1. Al3Sc [No. 221], L1_2 ordered cubic structure, compression along [110] under uniaxial stress (other components relaxed): PBEsol compressive Cauchy stress at a compressive strain of 0.8% 1.56 GPa, compressive Cauchy stress at a compressive strain of 2% 4.07 GPa, compressive Cauchy stress at a compressive strain of 4% 8.75 GPa, compressive Cauchy stress at a compressive strain of 6% 14.6 GPa, compressive Cauchy stress at a compressive strain of 8% 21.5 GPa, compressive Cauchy stress at a compressive strain of 10% 29.4 GPa
2. monolayer boron phosphide on a polar monolayer of CuInP2Se6, 2×2 on 1×1 cells, the polar layer strained to fit, the polar layer's dipole towards boron phosphide, which lies on its side with the Cu: optB86b-vdW (remark: not checked against measurements) absolute VBM position (referenced to the vacuum above) -5.297 eV, conduction band edge with respect to the vacuum level above the slab -4.458 eV
3. Ga_As near the interface of Al2O3 on GaAs(001) with As termination, 3.4 Å into the GaAs from interface 2, the lower As-terminated (001) face of GaAs against Al2O3, at a site bonded to 4 Ga: HISS (remark: one site in one model; not converged with the cell's size; the same calculation in HSE06 missed its lab check) 0/-1 trap level above the GaAs valence band edge 0.62 eV
4. ordered AlSb0.75As0.25 [No. 215], Ti at an interstitial site, atomically ordered alloy: r2SCAN+rVV10 Q_Bader(Ti), q = +2 1.15 e, Q_Bader(Ti), q = +1 0.96 e
5. bare θ-TaN(0001), ending in Ta, O atom (in C6MoO6; bonded to C, and to 2 Ta of the surface; one of 2 alike) of reacted Mo(CO)6 (split into C5MoO5 (on Ta) and CO (on Ta)), surface concentration Γ = 1.12 nm⁻²: RPBE ΔSCF on r2SCAN+rVV10 geometries (remark: not checked against measurements; the surface is metastable, as it has a lower form; other products may be lower) O 1s XPS chemical shift (work function of the adsorbate-free surface added) from O bound to C in gas-phase molybdenum hexacarbonyl -2.87 eV
6. ZnO, substitutional As impurity at the O site, N↑ − N↓ equivalent to 0 μB at q = +3 and 1 μB at q = +2: DD-r2SCAN (remark: it has rearranged away from the named sites; the same atoms are lower as another defect; a lower electronic state was found; one charge is never the lowest (negative U); one vibration describes it poorly; from an extrapolated curve; such barriers missed their lab check, and real ones can be far lower) classical electron capture barrier at charge +3 from the configuration coordinate diagram 0.03 eV, Marcus electron-capture barrier, q = +3 0.01 eV, hole capture barrier from Marcus theory (initial charge state +2) 0.01 eV
7. gaseous CoH(chd), name: (1,3-cyclohexadiene)hydridocobalt: G0W0@ωB97X-D3(BJ)//ωB97X-D3(BJ) (remark: not checked against measurements) BE of occupied level 1 (levels counted from the highest, degeneracies grouped) 7.4 eV, BE of occupied level 2 (levels counted from the highest, degeneracies grouped) 8.0 eV, BE of occupied level 3 (levels counted from the highest, degeneracies grouped) 8.2 eV, BE of occupied level 4 (levels counted from the highest, degeneracies grouped) 8.4 eV, BE of occupied level 5 (levels counted from the highest, degeneracies grouped) 9.4 eV, BE of occupied level 6 (levels counted from the highest, degeneracies grouped) 9.4 eV
8. sphalerite-structure GaN:(Be,Ti) with 16.7 at.% Be and 16.7 at.% Ti relative to all cations, zero stress, one Ga32Be8Ti8N48 special quasirandom structure (SQS): LDA (remark: not checked against measurements) energy relative to the wurtzite phase 2.7 meV per formula unit
9. amorphous In-Ga-Zn-O (In:Ga:Zn = 2:3:1), O atom (bonded to 1 In, 1 Ga and 2 Zn; 3.76 Å from the defect) at an O vacancy (charge +2; the missing O was bonded to 1 In and 2 Ga; nearest metals Ga at 2.4 Å, In at 2.5 Å, Ga at 3.4 Å, In at 3.4 Å and Ga at 3.4 Å): r²SCAN (remark: not checked against measurements; a learned potential made the glass; includes a lasting rearrangement of the glass; without the cell's charged background, about 0.2 eV higher per unit of positive charge; with the core hole its sign may differ) initial-state O 1s core-level binding energy shift relative to the O average in the defect-free film 0.70 eV, initial-state O 1s core-level shift (CLS) from the same atom's binding energy in the pristine structure 0.30 eV
10. initially bare amorphous HfO2, then with 7.5 HBr per nm² added, recoil ejection of HfBr3 from the surface, HfBr3 kicked collectively along the outward normal, 2 Hf–Br + 1 Hf–O bonds to the surface, Hf depth 1.29 Å below the top atom, cell area 1.19 nm², 0 K: PBEsol on r2SCAN geometries (remark: not checked against measurements; a learned potential made the glass) frozen-fragment dissociation energy for loss of neutral HfBr3 6.84 eV
11. surface-bound CH3F on aluminum-terminated NiAl(100): rev-vdW-DF2 shortest F–Al bond length between adsorbate and surface 2.06 angstrom, longest C-H bond length in the adsorbate 1.10 angstrom, carbon–fluorine bond length in the adsorbate 1.46 angstrom
12. CuAu-I ordered In0.5Ga0.5As [No. 115], substitutional Si impurity at the In site neighboring a substitutional Be impurity at the Ga site, In and Ga in alternate (001) planes (the real alloy is mostly random), charge 0, C1 symmetry, local vibrational mode: the 3rd highest of 6, shared by the defect's Be and Si: PBEsol at r2SCAN's lattice harmonic vibrational frequency (64-site supercell, single k-point) 384 1/cm